Computed values

According to HSE06@PBE, the (10-10) surface plane of NaLaTe2 (space group R-3m) (thickness t = 4.0 Å) has an ionization energy of 4.8 eV.